{"formula": "Ag2AuTlTiSe4", "sg": "P-42m", "xc": "HSE12", "lowest optical phonon at the zone centre (negative if imaginary) [cm⁻¹]": 25.48}
{"formula": "Be₂Cd₃Se₅", "sg": "R3m", "xc": "PBEsol", "lowest optical phonon at the zone centre (negative if imaginary) [cm⁻¹]": 23.52}
{"formula": "Ca2FeCo3Si2P2", "sg": "C2", "case": "+2.4% biaxial strain in the (001) plane", "xc": "PBEsol", "lowest optical phonon at the zone centre (negative if imaginary) [cm⁻¹]": 160.3}
{"formula": "Rb₂PdF₂I₂", "sg": "Pmm2", "xc": "PBEsol", "lowest optical phonon at the zone centre (negative if imaginary) [cm⁻¹]": 26.26}